[transition-state theory on rev-vdW-DF2//r²SCAN+rVV10] amorphous HfO2 with 6.7 OH per nm², AsH3 adsorbed, 1.19 nm² cell (remark: not checked against measurements; one patch of a glass that a learned potential made): activation energy of non-dissociative desorption at 250 °C (Arrhenius) = 0.31 eV, log10 of the molecular desorption rate constant in s⁻¹ at 150 °C = 11.0, log10 of the molecular desorption rate constant in s⁻¹ at 250 °C = 11.7, log10 of the molecular desorption rate constant in s⁻¹ at 350 °C = 12.2, log10 of the molecular desorption rate constant in s⁻¹ at 450 °C = 12.5